DFT results

Formula, Space group, Case, Theory, Remark, Result
HfIr7, #225, -, DFT (LDA), -, ΔHf -0.37 eV atom⁻¹
TeOBr4, #87, -, B3PW91, -, theoretical lowest direct bandgap 1.352 eV
Sc3AsSeS, #44, -, DFT (PBEsol), -, average volume per atom 18.8 A^3/atom
Ti4PbSn, P-6m2, -, SevenNet-0 (machine-learned potential), -, frequency of the lowest Γ-point optical mode (negative values denote imaginary frequencies) 14.99 cm-1
beta-cristobalite SiO2, I-42d, -1.2% biaxial strain in the (100) plane, DFT (PBEsol), doubtful: two programs disagree under PBEsol, orientationally averaged effective hole mass (harmonic average) 4.493 m₀
MgAuAs, #194, -, PET-OMat-S (machine-learned potential), -, ΔHf -0.23 eV atom⁻¹
NpNi2, #166, -, PET-OMat-S (machine-learned potential), doubtful: it relaxed to a cell whose proportions differ from the given one's by over 8%, elastic tensor component C44 39.73 GPa; ν (Hill average) 0.360; polycrystalline P-wave velocity 3.808 km s⁻¹; S-wave velocity of the polycrystalline material 1.783 km s⁻¹; θD from elastic constants 245.5 K
Sc2PdSi2, C2/m, -, DFT (PBEsol), -, K0 125 GPa
ZrTe2O6, #164, -, r2SCAN+D3(BJ), -, ΔHf -1.96 eV atom⁻¹
CrMoO6, #123, -, DFT (LDA), -, average DOS within approximately ±0.2 eV of the Fermi level 0.488 states/eV per atom
Ba2SrCu3As3, R32, R32 order with 42% unlike pairs, r2SCAN+SOC, -, average DOS within approximately ±0.4 eV of the Fermi level 0.221 states/eV per atom; ΔE relative to the R32 ordered structure (67% unlike pairs) -4.536 meV atom⁻¹
HfZrTaSe6, #146, -, DFT (LDA), -, average volume per atom 22.1 A^3/atom